| formula | system | theory | remark | shortest bond from adsorbate Cl to surface Ti [Å] |
|---|---|---|---|---|
| (CH3)3SiCl adsorbed on the clean TiC(100) surface | molecular adsorbate, areal density 0.82 nm⁻² | rev-vdW-DF2 | at best metastable, as a reacted form is lower in r2SCAN+rVV10 | 2.85 |